Calculated properties

Formula, Symmetry, Method, Average distance from the Li site to its 6 nearest neighbors [Å]
LiTl4Br3I2, C2/m, r2SCAN meta-GGA, 3.142